Relaxed structures from a DFT study of interstitial Cu at the As core of the perfect 60° dislocation in GaAs (F-43m)

They can include metastable forms and reference structures, such as a clean host or a free molecule. Learned potentials proposed many of the starting structures, and made any amorphous part.

The defect in the dipole's cell (As288CuGa288, charge +1), relaxed in r2SCAN:
577
Lattice="18.9511 -19.7375 -0.8986 22.6495 19.7375 0.508 0 0 16.0337" pbc="T T T"
As 24.826 -0.432 -0.237
As 23.025 -3.71 0.013
Ga 18.359 -2.879 0.012
Ga 25.329 -2.868 0.011
Ga 23.189 -6.173 0.142
As 16.122 -3.754 0.129
As 20.638 -16.863 0.216
Ga 23.01 -16.019 0.206
As 23.183 -13.555 0.236
Ga 25.543 -12.753 0.239
As 25.605 -10.266 0.225
Ga 20.932 -9.458 0.227
As 20.884 -6.998 0.171
As 27.961 -6.911 0.199
As 30.343 -3.432 0.184
As 11.28 -0.642 0.245
Ga 16.12 -16.04 0.275
As 16.275 -13.586 0.337
Ga 18.579 -12.749 0.273
As 18.629 -10.295 0.278
Ga 27.948 -9.427 0.255
Ga 16.284 -6.202 0.255
Ga 30.305 -5.988 0.264
Ga 14.072 -9.48 0.406
As 14.022 -7.052 0.419
As 11.787 -10.285 0.527
Ga 11.681 -3.064 0.487
Ga 32.882 -2.738 0.493
Ga 9.488 -6.363 0.642
As 7.173 -7.039 0.74
As 40.428 -0.439 0.671
As 33.503 -0.317 0.739
Ga 35.914 0.443 0.698
As 9.484 -3.969 0.78
As 36.458 2.867 0.844
Ga 5.183 -2.85 0.893
Ga 32.136 3.973 1.012
Ga 34.444 7.045 0.971
As 5.712 -0.425 1.087
Ga 1.197 0.44 1.056
Ga 8.117 0.374 1.144
As 8.784 2.792 1.12
As 29.9 3.115 1.145
Ga 11.266 3.638 1.136
As 32.13 6.363 1.067
As 11.275 6.123 1.174
Ga 27.562 7.08 1.243
Ga 29.819 10.287 1.174
Ga 13.648 6.941 1.295
As 13.657 9.456 1.258
As 27.527 9.501 1.263
Ga 16.004 10.273 1.339
As 16.068 12.76 1.35
Ga 25.338 13.59 1.349
As 16.246 2.831 1.407
Ga 25.444 3.744 1.407
As 18.399 6.148 1.392
As 25.313 6.19 1.351
Ga 20.709 6.98 1.396
As 20.669 9.44 1.372
Ga 22.975 10.28 1.352
As 23.033 12.737 1.384
Ga 18.429 13.554 1.397
As 25.515 16.044 1.431
As 14.432 -0.533 1.469
As 23.208 2.859 1.494
Ga 18.556 3.685 1.471
As 18.626 16.018 1.461
Ga 21.001 16.861 1.472
As 21.368 -0.447 1.738
Ga 16.673 0.395 1.667
Ga 23.623 0.421 1.723
As 28.276 -0.356 1.767
As 19.535 -3.728 2.033
Ga 21.808 -2.885 1.988
As 26.61 -3.653 2.059
Ga 14.983 -2.957 2.137
Ga 28.954 -2.768 2.116
Ga 30.269 0.907 2.065
Ga 19.53 -16.026 2.229
Ga 22.034 -12.733 2.243
As 22.094 -10.269 2.233
Ga 24.422 -9.45 2.222
As 17.438 -7.034 2.248
As 24.394 -6.975 2.162
Ga 19.712 -6.182 2.168
Ga 26.719 -6.132 2.18
As 17.196 -16.886 2.266
As 19.707 -13.569 2.27
As 29.112 -10.302 2.28
Ga 17.491 -9.478 2.288
As 31.479 -6.885 2.299
Ga 15.18 -12.735 2.356
As 15.202 -10.3 2.391
Ga 33.858 -6.123 2.449
Ga 12.199 0.464 2.401
Ga 12.891 -6.295 2.459
As 12.783 -3.856 2.469
As 34.019 -3.638 2.504
Ga 10.642 -9.519 2.555
As 10.622 -7.115 2.622
Ga 36.456 -2.865 2.571
As 36.971 -0.434 2.691
Ga 39.353 0.418 2.684
Ga 6.076 -6.212 2.769
Ga 8.461 -3.109 2.83
Ga 32.57 0.731 2.787
As 6.16 -3.779 2.875
Ga 35.461 3.788 2.868
As 33.169 3.087 2.984
As 35.538 6.21 2.953
As 9.018 -0.743 3.147
As 2.27 -0.416 3.055
Ga 4.641 0.446 3.088
As 12.5 2.809 3.104
As 5.187 2.873 3.108
Ga 7.619 3.648 3.129
Ga 30.996 7.12 3.095
Ga 28.759 3.908 3.167
As 7.744 6.131 3.153
As 28.717 6.316 3.23
Ga 10.119 6.915 3.212
As 30.967 9.523 3.156
Ga 12.486 10.323 3.245
As 14.84 6.075 3.325
As 24.112 9.453 3.349
Ga 26.394 10.304 3.284
As 26.428 12.74 3.337
As 26.596 2.916 3.417
Ga 14.952 3.567 3.355
As 21.877 6.153 3.404
Ga 17.181 6.936 3.382
Ga 24.157 7.003 3.359
As 17.167 9.421 3.351
Ga 19.501 10.248 3.376
As 19.57 12.717 3.397
Ga 21.901 13.557 3.398
Ga 24.436 16.886 3.449
As 19.757 2.844 3.501
Ga 22.033 3.697 3.481
As 22.101 16.017 3.466
Cu 13.498 -1.153 3.603
As 17.9 -0.475 3.702
Ga 20.159 0.398 3.696
Ga 27.045 0.5 3.718
As 24.825 -0.433 3.771
As 23.024 -3.71 4.022
Ga 18.353 -2.909 4.02
Ga 25.328 -2.868 4.019
As 20.637 -16.862 4.225
Ga 23.01 -16.02 4.22
As 23.182 -13.555 4.246
As 25.604 -10.268 4.236
Ga 20.929 -9.457 4.237
As 20.882 -6.997 4.182
As 27.96 -6.914 4.208
Ga 23.187 -6.173 4.151
As 16.131 -3.803 4.166
As 30.342 -3.434 4.192
Ga 16.119 -16.04 4.284
As 16.273 -13.586 4.346
Ga 25.541 -12.756 4.256
Ga 18.578 -12.749 4.283
As 18.628 -10.296 4.289
Ga 27.949 -9.43 4.268
Ga 16.296 -6.233 4.26
Ga 30.303 -5.99 4.273
Ga 14.073 -9.498 4.415
As 14.031 -7.076 4.44
As 11.178 -0.56 4.399
As 11.785 -10.291 4.535
Ga 11.692 -3 4.514
Ga 32.881 -2.739 4.501
As 7.176 -7.037 4.748
Ga 9.492 -6.358 4.657
As 40.428 -0.44 4.679
As 33.502 -0.317 4.747
Ga 35.914 0.443 4.706
As 9.505 -3.964 4.789
Ga 5.169 -2.86 4.904
As 36.457 2.867 4.853
Ga 32.135 3.971 5.019
Ga 34.442 7.04 4.978
As 5.694 -0.437 5.097
Ga 8.097 0.338 5.114
Ga 1.196 0.44 5.066
As 8.77 2.746 5.137
As 32.128 6.359 5.075
As 29.9 3.112 5.153
Ga 11.284 3.42 5.205
As 11.297 5.985 5.218
Ga 29.82 10.288 5.183
Ga 13.636 6.905 5.31
Ga 27.561 7.079 5.251
As 13.652 9.431 5.265
As 27.527 9.5 5.271
Ga 15.998 10.26 5.346
As 16.211 2.776 5.424
Ga 25.442 3.743 5.415
As 18.387 6.127 5.398
As 25.312 6.188 5.359
Ga 20.697 6.966 5.401
As 20.662 9.43 5.38
Ga 22.969 10.272 5.359
As 23.027 12.731 5.392
As 16.064 12.751 5.356
Ga 18.425 13.55 5.404
Ga 25.331 13.584 5.357
As 25.504 16.038 5.439
As 23.207 2.858 5.501
Ga 18.522 3.657 5.47
As 18.625 16.015 5.468
Ga 20.999 16.859 5.48
As 14.537 -0.749 5.65
As 21.363 -0.446 5.748
Ga 16.687 0.33 5.664
Ga 23.619 0.42 5.73
As 28.276 -0.357 5.774
As 19.537 -3.728 6.049
Ga 21.807 -2.884 5.998
As 26.609 -3.654 6.067
Ga 28.953 -2.769 6.123
Ga 30.269 0.905 6.073
Ga 19.53 -16.026 6.238
As 22.092 -10.269 6.243
Ga 24.42 -9.449 6.23
As 24.392 -6.975 6.17
Ga 19.71 -6.182 6.183
Ga 26.718 -6.132 6.188
Ga 15.023 -3.042 6.233
As 17.196 -16.886 6.275
As 19.706 -13.569 6.28
Ga 22.032 -12.733 6.253
As 29.115 -10.321 6.282
Ga 17.49 -9.48 6.302
As 17.438 -7.038 6.269
As 31.479 -6.891 6.305
Ga 15.179 -12.738 6.367
As 15.202 -10.305 6.404
Ga 12.87 -6.293 6.457
Ga 33.857 -6.127 6.456
As 12.788 -3.885 6.476
As 34.019 -3.641 6.511
Ga 10.636 -9.532 6.563
As 10.613 -7.134 6.633
Ga 36.456 -2.866 6.579
As 36.971 -0.435 6.699
Ga 39.353 0.417 6.693
Ga 6.076 -6.21 6.776
Ga 8.463 -3.093 6.833
Ga 32.57 0.731 6.796
As 6.163 -3.778 6.879
Ga 35.459 3.788 6.877
As 33.168 3.087 6.993
As 35.536 6.21 6.962
As 9.051 -0.729 7.125
As 2.269 -0.417 7.065
Ga 4.64 0.441 7.103
As 5.187 2.867 7.12
Ga 7.625 3.629 7.149
Ga 30.992 7.113 7.102
As 12.652 2.663 7.228
Ga 28.758 3.904 7.174
As 7.749 6.116 7.16
As 28.714 6.311 7.238
Ga 10.131 6.886 7.209
As 30.961 9.514 7.165
Ga 12.486 10.313 7.249
As 14.868 6.103 7.334
Ga 26.392 10.303 7.291
As 26.428 12.74 7.344
Ga 13.145 0.181 7.39
As 26.595 2.913 7.425
Ga 14.967 3.614 7.383
As 21.875 6.154 7.411
Ga 17.197 6.953 7.389
Ga 24.156 7.003 7.365
As 17.176 9.432 7.358
As 24.111 9.452 7.356
Ga 19.506 10.255 7.383
As 19.572 12.722 7.405
Ga 21.902 13.559 7.406
As 19.752 2.846 7.504
Ga 22.028 3.698 7.485
As 22.1 16.018 7.474
Ga 24.433 16.886 7.459
As 17.913 -0.463 7.729
Ga 20.166 0.403 7.717
Ga 27.045 0.498 7.724
As 24.825 -0.432 7.778
As 23.025 -3.709 8.032
Ga 18.368 -2.891 8.038
Ga 25.328 -2.866 8.027
As 20.637 -16.862 8.234
Ga 23.01 -16.022 8.228
As 25.605 -10.27 8.241
Ga 20.928 -9.457 8.247
As 20.883 -6.997 8.193
As 27.96 -6.918 8.212
Ga 23.187 -6.171 8.16
As 16.165 -3.83 8.216
As 30.341 -3.435 8.199
Ga 16.118 -16.04 8.294
As 23.182 -13.557 8.254
Ga 25.544 -12.759 8.259
Ga 18.576 -12.75 8.293
As 18.627 -10.297 8.302
Ga 27.952 -9.437 8.268
Ga 16.295 -6.255 8.293
Ga 30.303 -5.991 8.278
As 16.272 -13.586 8.357
Ga 14.07 -9.493 8.425
As 14.021 -7.073 8.441
As 11.15 -0.653 8.412
As 11.783 -10.292 8.545
Ga 11.653 -3.032 8.474
Ga 32.881 -2.74 8.508
Ga 9.474 -6.373 8.663
As 40.428 -0.439 8.689
Ga 35.913 0.443 8.714
As 7.162 -7.05 8.757
As 9.475 -3.989 8.791
As 33.502 -0.318 8.756
Ga 5.173 -2.857 8.908
As 36.456 2.866 8.861
Ga 32.135 3.971 9.029
Ga 34.441 7.04 8.989
As 5.714 -0.439 9.102
Ga 8.133 0.341 9.102
Ga 1.197 0.44 9.076
As 8.813 2.749 9.143
As 32.128 6.359 9.084
As 29.899 3.113 9.162
Ga 11.353 3.439 9.209
As 11.311 5.995 9.226
Ga 29.812 10.279 9.191
Ga 13.646 6.917 9.314
Ga 27.559 7.075 9.259
As 13.657 9.44 9.274
As 27.521 9.495 9.279
As 16.244 2.825 9.439
Ga 25.441 3.742 9.421
As 18.4 6.145 9.408
As 25.31 6.187 9.366
Ga 20.707 6.978 9.411
As 20.669 9.439 9.388
Ga 16.002 10.267 9.354
Ga 22.974 10.278 9.368
As 23.031 12.735 9.401
As 16.067 12.755 9.365
Ga 18.428 13.553 9.413
Ga 25.334 13.587 9.365
As 25.508 16.039 9.447
As 14.448 -0.563 9.54
As 23.205 2.859 9.507
Ga 18.549 3.68 9.484
As 18.626 16.017 9.478
Ga 21.001 16.86 9.49
Ga 16.675 0.379 9.67
Ga 23.628 0.422 9.741
As 21.377 -0.446 9.759
As 28.275 -0.357 9.783
Ga 21.814 -2.884 10.012
As 19.543 -3.724 10.063
As 26.609 -3.651 10.073
Ga 14.945 -2.935 10.136
Ga 28.954 -2.768 10.131
Ga 30.268 0.906 10.081
Ga 19.528 -16.026 10.246
Ga 24.421 -9.449 10.235
As 24.393 -6.974 10.177
Ga 19.712 -6.179 10.192
Ga 26.718 -6.129 10.191
As 17.194 -16.886 10.284
As 19.706 -13.569 10.289
Ga 22.031 -12.733 10.258
As 22.093 -10.269 10.25
As 29.116 -10.312 10.287
Ga 17.492 -9.484 10.32
As 17.442 -7.043 10.292
As 31.48 -6.885 10.313
Ga 15.178 -12.735 10.377
As 15.201 -10.3 10.415
Ga 12.877 -6.272 10.459
Ga 33.858 -6.123 10.464
As 12.762 -3.858 10.456
As 34.019 -3.638 10.52
Ga 10.638 -9.521 10.573
As 10.617 -7.12 10.639
Ga 36.456 -2.864 10.588
As 36.971 -0.433 10.708
Ga 39.352 0.417 10.702
Ga 6.076 -6.206 10.784
Ga 8.464 -3.087 10.834
Ga 32.569 0.731 10.804
As 6.165 -3.773 10.888
Ga 35.459 3.787 10.886
As 33.168 3.087 11.001
As 35.537 6.21 10.971
As 9.056 -0.718 11.139
As 2.278 -0.416 11.073
Ga 4.654 0.441 11.102
As 5.197 2.868 11.123
Ga 7.639 3.632 11.139
Ga 30.993 7.117 11.112
Ga 28.758 3.907 11.183
As 7.752 6.121 11.164
As 28.715 6.314 11.247
Ga 10.132 6.898 11.207
As 30.964 9.519 11.174
As 12.66 2.713 11.262
As 14.875 6.122 11.345
Ga 12.487 10.322 11.255
Ga 26.395 10.306 11.3
Ga 13.134 0.246 11.393
As 26.594 2.915 11.433
Ga 14.986 3.638 11.397
As 21.881 6.159 11.42
Ga 17.205 6.966 11.397
Ga 24.16 7.007 11.375
As 17.181 9.442 11.367
As 24.114 9.456 11.365
Ga 19.511 10.262 11.392
As 19.577 12.727 11.414
As 26.429 12.743 11.353
Ga 21.906 13.562 11.415
As 19.764 2.856 11.516
Ga 22.039 3.704 11.496
As 22.105 16.021 11.484
Ga 24.441 16.888 11.468
As 17.916 -0.45 11.718
Ga 20.173 0.411 11.715
Ga 27.046 0.5 11.736
As 24.826 -0.432 11.791
As 23.029 -3.709 12.043
Ga 18.35 -2.882 12.037
Ga 25.332 -2.867 12.037
As 20.638 -16.863 12.239
Ga 23.01 -16.02 12.227
As 25.605 -10.266 12.245
As 20.885 -6.996 12.202
As 27.959 -6.905 12.216
Ga 23.189 -6.172 12.169
As 16.112 -3.755 12.158
As 30.343 -3.431 12.207
Ga 16.118 -16.039 12.302
As 23.182 -13.556 12.258
Ga 18.579 -12.751 12.304
Ga 25.54 -12.755 12.26
As 18.631 -10.299 12.315
Ga 20.931 -9.456 12.255
Ga 27.946 -9.416 12.265
Ga 16.277 -6.199 12.28
Ga 30.305 -5.986 12.285
As 16.273 -13.585 12.365
Ga 14.07 -9.481 12.434
As 14.018 -7.055 12.448
As 11.154 -0.632 12.425
Ga 11.655 -3.009 12.467
Ga 32.882 -2.738 12.517
As 11.786 -10.286 12.552
Ga 9.478 -6.361 12.67
As 40.43 -0.439 12.696
Ga 35.913 0.443 12.723
As 7.167 -7.042 12.765
As 9.483 -3.972 12.797
As 33.502 -0.316 12.764
Ga 5.18 -2.851 12.917
As 36.457 2.867 12.87
Ga 32.136 3.973 13.037
Ga 34.443 7.044 12.997
As 5.719 -0.433 13.114
Ga 1.2 0.439 13.081
Ga 8.139 0.363 13.108
As 32.129 6.361 13.092
As 8.812 2.77 13.15
As 29.899 3.115 13.171
Ga 11.342 3.485 13.213
As 11.305 6.029 13.234
Ga 29.816 10.285 13.2
Ga 13.647 6.936 13.319
Ga 27.561 7.078 13.269
As 13.658 9.453 13.281
As 27.524 9.5 13.289
As 16.254 2.838 13.449
Ga 25.444 3.744 13.432
As 18.406 6.155 13.416
As 25.313 6.189 13.376
Ga 20.714 6.983 13.42
As 20.672 9.444 13.397
Ga 16.006 10.274 13.362
Ga 22.977 10.281 13.377
As 23.034 12.738 13.41
As 16.069 12.761 13.373
Ga 18.43 13.556 13.421
Ga 25.338 13.59 13.375
As 14.487 -0.549 13.491
As 23.209 2.861 13.518
Ga 18.559 3.691 13.494
As 18.628 16.02 13.486
As 25.514 16.042 13.459
Ga 21.002 16.861 13.497
Ga 16.708 0.395 13.669
As 21.365 -0.442 13.768
As 28.277 -0.356 13.792
Ga 23.622 0.422 13.75
Ga 21.806 -2.881 14.014
As 19.531 -3.719 14.061
As 26.612 -3.653 14.085
Ga 14.95 -2.921 14.145
Ga 28.956 -2.768 14.141
Ga 30.27 0.908 14.091
Ga 24.424 -9.449 14.244
As 24.396 -6.975 14.186
Ga 19.709 -6.175 14.197
Ga 26.721 -6.132 14.203
As 17.197 -16.887 14.292
Ga 19.531 -16.029 14.253
As 19.71 -13.573 14.297
Ga 22.035 -12.734 14.266
As 22.097 -10.27 14.258
As 29.107 -10.275 14.285
Ga 17.487 -9.465 14.319
As 17.43 -7.017 14.28
As 31.481 -6.879 14.322
Ga 15.18 -12.731 14.384
As 15.202 -10.295 14.42
Ga 12.876 -6.257 14.47
Ga 33.86 -6.12 14.474
As 12.759 -3.832 14.461
As 34.02 -3.636 14.529
Ga 10.642 -9.519 14.579
As 10.621 -7.116 14.644
Ga 36.457 -2.864 14.597
As 36.972 -0.433 14.716
Ga 39.354 0.417 14.709
Ga 6.088 -6.194 14.793
Ga 8.494 -3.067 14.846
Ga 32.571 0.732 14.813
As 6.186 -3.754 14.899
Ga 35.46 3.789 14.894
As 33.169 3.089 15.01
As 35.538 6.213 14.979
As 2.275 -0.415 15.081
Ga 4.647 0.446 15.108
As 5.186 2.874 15.128
Ga 7.617 3.641 15.14
Ga 30.996 7.119 15.12
As 9.037 -0.663 15.191
Ga 28.759 3.908 15.192
As 7.744 6.131 15.167
Ga 10.105 6.956 15.189
As 30.967 9.522 15.181
Ga 13.234 0.352 15.308
As 12.645 2.786 15.265
As 28.717 6.316 15.255
Ga 12.488 10.33 15.263
Ga 26.399 10.312 15.309
As 26.596 2.916 15.443
Ga 14.991 3.666 15.395
As 14.878 6.143 15.35
As 21.881 6.16 15.43
Ga 17.211 6.973 15.406
Ga 24.161 7.009 15.384
As 17.182 9.448 15.377
As 24.117 9.459 15.374
Ga 19.513 10.265 15.401
As 19.577 12.729 15.423
As 26.438 12.751 15.363
Ga 21.906 13.563 15.424
As 19.764 2.856 15.526
Ga 22.039 3.704 15.506
As 22.105 16.021 15.492
Ga 24.439 16.889 15.476
As 17.894 -0.448 15.741
Ga 20.159 0.41 15.73
Ga 27.046 0.5 15.743
